Calculated properties

hexagonal ScZrP2 (space group P63/mmc)
functional: r2SCAN meta-GGA
ρ: 4.43 g cm⁻³
energy above the convex hull of competing phases: 35 meV atom⁻¹
cohesive energy: 5.72 eV/atom
DOS at EF: 0.31 per eV per atom

tetragonal LiAlGe (space group P4/nmm)
functional: r2SCAN meta-GGA
ρ: 3.24 g cm⁻³
cohesive energy: 3.29 eV/atom
DOS at EF: 0.063 per eV per atom

orthorhombic Cs2LaReN4 (space group Pmn21)
functional: r2SCAN meta-GGA
ρ: 5.88 g cm⁻³
cohesive energy: 4.81 eV/atom

Lu3NbOs4 (space group P4/mmm)
functional: r2SCAN+rVV10
ρ: 16.35 g cm⁻³
energy above the convex hull of competing phases: 81 meV atom⁻¹
cohesive energy: 7.17 eV/atom
DOS at EF: 0.48 per eV per atom

LaAl4Sb5 (space group P3m1)
functional: r2SCAN meta-GGA
ρ: 4.64 g cm⁻³
energy above the convex hull of competing phases: 35 meV atom⁻¹
cohesive energy: 3.59 eV/atom
DOS at EF: 0.09 per eV per atom

rhombohedral BaAgCrTeO6 (space group R3)
functional: r2SCAN meta-GGA
ρ: 7.05 g cm⁻³
cohesive energy: 4.45 eV/atom

B2 CuBe
functional: revTPSS
ρ: 6.37 g cm⁻³
DOS at EF: 0.24 per eV per atom

Bi4CuRh4SnIr3Te3Se8 (space group R3)
functional: r2SCAN+rVV10
ρ: 10.07 g cm⁻³
energy above the convex hull of competing phases: 23 meV atom⁻¹
cohesive energy: 4.30 eV/atom

orthorhombic ZrCuPS (space group Pnma)
functional: r2SCAN meta-GGA
ρ: 4.94 g cm⁻³
cohesive energy: 5.10 eV/atom
DOS at EF: 0.01 per eV per atom

cubic Zn3BeSe4 (space group P-43m)
functional: r2SCAN+rVV10
ρ: 5.15 g cm⁻³
energy above the convex hull of competing phases: 16 meV atom⁻¹
cohesive energy: 3.31 eV/atom

MgGa2GeN4 (space group Pmn21)
functional: r2SCAN meta-GGA
ρ: 5.26 g cm⁻³
energy above the convex hull of competing phases: 4 meV atom⁻¹
cohesive energy: 4.49 eV/atom

NaHf4Al4C7 (space group P-3m1)
functional: r2SCAN meta-GGA
ρ: 7.80 g cm⁻³
cohesive energy: 6.50 eV/atom
DOS at EF: 0.052 per eV per atom

monoclinic titanium sesquioxide (space group C2/m)
functional: r2SCAN meta-GGA
ρ: 4.54 g cm⁻³
cohesive energy: 6.69 eV/atom
DOS at EF: 0.341 per eV per atom
measured: Ti2O3 (R-3c): cohesive energy 6.7 eV per atom (heat of atomization of crystalline solid); Ti2O3 (hexagonal, R-3c): density 4.6 g/cm³ (theoretical density)

orthorhombic Ni4Nb2O9 (space group Pbcn)
functional: r2SCAN+U
ρ: 5.90 g cm⁻³
energy above the convex hull of competing phases: 12 meV atom⁻¹

monoclinic AgPtAuO4 (space group P2/m)
functional: r2SCAN meta-GGA
ρ: 8.31 g cm⁻³
energy above the convex hull of competing phases: 41 meV atom⁻¹
cohesive energy: 3.69 eV/atom

YGe3 (space group Cmcm)
functional: r2SCAN+rVV10
ρ: 6.23 g cm⁻³
energy above the convex hull of competing phases: 31 meV atom⁻¹
cohesive energy: 4.64 eV/atom
DOS at EF: 0.29 per eV per atom

NaSbO2 (space group C2/c)
functional: r2SCAN meta-GGA
ρ: 4.75 g cm⁻³
energy above the convex hull of competing phases: 13 meV atom⁻¹
cohesive energy: 3.94 eV/atom

Cu3Au2 (space group I4/mmm)
functional: r2SCAN+rVV10
ρ: 14.16 g cm⁻³
energy above the convex hull of competing phases: 18 meV atom⁻¹
cohesive energy: 4.04 eV/atom
DOS at EF: 0.28 per eV per atom

K3V5O14 (space group P31m)
functional: r2SCAN meta-GGA
ρ: 3.02 g cm⁻³
energy above the convex hull of competing phases: -12 meV atom⁻¹
cohesive energy: 5.53 eV/atom

orthorhombic Ca4SbBr5 (space group Cmmm)
functional: r2SCAN+rVV10
ρ: 3.50 g cm⁻³
energy above the convex hull of competing phases: 33 meV atom⁻¹
cohesive energy: 3.92 eV/atom

orthorhombic ScGeSi (space group Cmcm)
functional: r2SCAN meta-GGA
ρ: 4.58 g cm⁻³
energy above the convex hull of competing phases: 76 meV atom⁻¹
DOS at EF: 0.38 per eV per atom

monoclinic SrLaVO5 (space group P21/c)
functional: r2SCAN meta-GGA
ρ: 4.72 g cm⁻³
energy above the convex hull of competing phases: -1 meV atom⁻¹
cohesive energy: 6.36 eV/atom

tetragonal NaLa3In2Se8 (space group I-42d)
functional: r2SCAN meta-GGA
ρ: 5.36 g cm⁻³
cohesive energy: 4.34 eV/atom

tetragonal TlCu2Se2 (space group I4/mmm)
functional: r2SCAN meta-GGA
ρ: 7.64 g cm⁻³
energy above the convex hull of competing phases: -41 meV atom⁻¹
cohesive energy: 3.30 eV/atom
DOS at EF: 0.44 per eV per atom

cubic Ba2CrOsO6 (space group Fm-3m)
functional: r2SCAN meta-GGA
ρ: 8.03 g cm⁻³
energy above the convex hull of competing phases: 22 meV atom⁻¹
cohesive energy: 5.66 eV/atom

tetragonal Ag2GaBTe4 (space group I-4)
functional: r2SCAN meta-GGA
ρ: 6.10 g cm⁻³
energy above the convex hull of competing phases: 92 meV atom⁻¹
cohesive energy: 3.08 eV/atom

triclinic Mn7CoBi4Sb4 (space group P-1)
functional: r2SCAN meta-GGA
ρ: 8.16 g cm⁻³
cohesive energy: 3.01 eV/atom
DOS at EF: 0.349 per eV per atom

tetragonal Ti4TaN5 (space group I4/m)
functional: r2SCAN meta-GGA
ρ: 7.55 g cm⁻³
energy above the convex hull of competing phases: 46 meV atom⁻¹
cohesive energy: 6.84 eV/atom
DOS at EF: 0.40 per eV per atom

GaGeSe (space group P-3m1)
functional: r2SCAN+D4
ρ: 5.08 g cm⁻³

cubic K4ZnGa12P10 (space group I-43m)
functional: r2SCAN meta-GGA
ρ: 4.09 g cm⁻³
energy above the convex hull of competing phases: 17 meV atom⁻¹
cohesive energy: 3.18 eV/atom

BaLaBiTe (space group P4/mmm)
functional: r2SCAN meta-GGA
ρ: 6.36 g cm⁻³
energy above the convex hull of competing phases: 91 meV atom⁻¹
cohesive energy: 4.26 eV/atom

Ti3Co2Cu2Sb4 (space group R3m)
functional: r2SCAN meta-GGA
ρ: 7.08 g cm⁻³
energy above the convex hull of competing phases: 32 meV atom⁻¹
cohesive energy: 4.21 eV/atom
DOS at EF: 0.35 per eV per atom